First-principles data

With r2SCAN+rVV10, we obtain for C3H4OSe (space group P-1) a theoretical density of 2.09 g/cm^3, an E_hull (compound itself excluded from the hull) of 337 meV atom⁻¹ and an E_coh of 4.31 eV/atom.

Calculations on Bi2Mn2Se5 (space group P-3m1) with r2SCAN meta-GGA yield a theoretical density of 6.63 g/cm^3, an E_hull (compound itself excluded from the hull) of 33 meV atom⁻¹ and an E_coh of 3.25 eV/atom.